DFT results

Calculations on Zr solute atom at the [1-10]-axis Σ11 symmetric tilt CSL boundary on the (113) plane of fcc Cu (0.85 nm² per solute atom) with r2SCAN (remark: this method missed its lab check) yield an E_seg at the most favorable segregation site, relative to a substitutional site in bulk Cu (negative if bound) of -0.45 eV.